Simulation summary

Cu5SiSn [P4/mmm, #123]
functional: DFT (LDA)
heat of formation: 0.0 eV/atom

Au3Zn [Pm-3m, #221]
functional: DFT-r2SCAN
heat of formation: -0.1 eV/atom

Ba2Mn2FeCoP4 [C222]
functional: DFT-PBEsol
heat of formation: -0.9 eV/atom

CInTaW [P-6m2, #187]
functional: DFT-r2SCAN
heat of formation: -0.1 eV/atom